Computed values

Ac2AlInTe4 [Pm]; DFT-LDA; theoretical E_gap 0.93 eV
LiSnN [P6_3mc], lattice parameters set to LiGeN values; HSE; theoretical E_gap 0.83 eV
Cs3Au2I [Immm], lattice parameters set to Cs3Au2Br values; DFT-LDA; theoretical E_gap 2.30 eV
Au2AlGaSSe3 [P1]; HSE; theoretical E_gap 2.06 eV
Hf2NbSe6 [R-3]; HSE06+D3(BJ); theoretical E_gap 0.00 eV
BaRuRhP2 [I-4m2]; LDA+SOC; theoretical E_gap 0.00 eV
KBa2AgBr6 [R3]; HSE; theoretical E_gap 4.54 eV
Hf4AgCu [P4/mmm]; vdW-DF-cx; theoretical E_gap 0.00 eV